crystal & space group & theory & volume [Å³ per atom] \\
\hline
tetragonal FrDy$_{2}$AlO$_{5}$ & I4/mcm & DFT (r2SCAN) & 14.0 \\